RhAu₂Zn₅ (I4/mmm, #139) | DFT-r2SCAN | real part of the dielectric function at 633 nm -8.7 | imaginary part of the dielectric constant at a wavelength of 633 nm 15
Ni₃IrGe₄ (Pm, #6) | DFT-r2SCAN | real part of the dielectric function at 633 nm 4.1 | imaginary part of the dielectric constant at a wavelength of 633 nm 21
Mn₂TaSi (Fm3̄m, #225) | DFT-r2SCAN | real part of the dielectric function at 633 nm 28 | imaginary part of the dielectric constant at a wavelength of 633 nm 18
I (Immm) | r²SCAN+rVV10 | real part of the dielectric function at 633 nm -8.2 | imaginary part of the dielectric constant at a wavelength of 633 nm 0.70
ScRuRhIn (Pmmm) | DFT-r2SCAN | real part of the dielectric function at 633 nm 3.8 | imaginary part of the dielectric constant at a wavelength of 633 nm 20
Ti2VIr (P42/mmc) | DFT-r2SCAN | real part of the dielectric function at 633 nm -7.3 | imaginary part of the dielectric constant at a wavelength of 633 nm 33
Fe₇Al₂ (P3̄m1, #164) | DFT-r2SCAN | real part of the dielectric function at 633 nm -3.7 | imaginary part of the dielectric constant at a wavelength of 633 nm 19
DyNiB₄ (I4/mmm, #139) | DFT-r2SCAN | real part of the dielectric function at 633 nm 0.92 | imaginary part of the dielectric constant at a wavelength of 633 nm 17
ScMnCoB₂ (I4̄m2, #119) | DFT-r2SCAN | real part of the dielectric function at 633 nm 0.61 | imaginary part of the dielectric constant at a wavelength of 633 nm 24
La2RhAl3 (R-3m) | DFT-r2SCAN | real part of the dielectric function at 633 nm -5.3 | imaginary part of the dielectric constant at a wavelength of 633 nm 23
Mg₂Pd₂In (Fdd2, #43) | DFT-r2SCAN | real part of the dielectric function at 633 nm -15 | imaginary part of the dielectric constant at a wavelength of 633 nm 21
Ti₃Co₂Sn₃ (P6̄2m, #189) | DFT-r2SCAN | real part of the dielectric function at 633 nm 5.4 | imaginary part of the dielectric constant at a wavelength of 633 nm 23
YZnGa (P6̄m2, #187) | DFT-r2SCAN | real part of the dielectric function at 633 nm -4.1 | imaginary part of the dielectric constant at a wavelength of 633 nm 12
Ni₅Zn₂Ga (I4/mmm, #139) | DFT-r2SCAN | real part of the dielectric function at 633 nm -9.9 | imaginary part of the dielectric constant at a wavelength of 633 nm 16
BaMgAs₂ (I4/mmm, #139) | r²SCAN+rVV10 | real part of the dielectric function at 633 nm 3.2 | imaginary part of the dielectric constant at a wavelength of 633 nm 1.3
Rh₂PdSb (I4/mmm, #139) | DFT-r2SCAN | real part of the dielectric function at 633 nm -7.1 | imaginary part of the dielectric constant at a wavelength of 633 nm 21
Y₄GaAlO (Cmcm, #63) | DFT-r2SCAN | real part of the dielectric function at 633 nm -2.1 | imaginary part of the dielectric constant at a wavelength of 633 nm 16
Zr8Rh3Cu (P4/mmm) | DFT-r2SCAN | real part of the dielectric function at 633 nm -0.61 | imaginary part of the dielectric constant at a wavelength of 633 nm 28
YAuSb (P6₃/mmc, #194) | DFT-r2SCAN | real part of the dielectric function at 633 nm 8.8 | imaginary part of the dielectric constant at a wavelength of 633 nm 22
BaCaSn3 (P42/mmc) | DFT-r2SCAN | real part of the dielectric function at 633 nm -1.3 | imaginary part of the dielectric constant at a wavelength of 633 nm 16
Sc5Ni6Al (Immm) | DFT-r2SCAN | real part of the dielectric function at 633 nm -0.76 | imaginary part of the dielectric constant at a wavelength of 633 nm 7.7
La₂RuAgN (P4/mmm, #123) | DFT-r2SCAN | real part of the dielectric function at 633 nm -3.9 | imaginary part of the dielectric constant at a wavelength of 633 nm 20
MgHfPd₆ (P4/mmm, #123) | DFT-r2SCAN | real part of the dielectric function at 633 nm 19 | imaginary part of the dielectric constant at a wavelength of 633 nm 24
Mg2Cu6P5 (I4/mmm) | DFT-r2SCAN | real part of the dielectric function at 633 nm 11 | imaginary part of the dielectric constant at a wavelength of 633 nm 14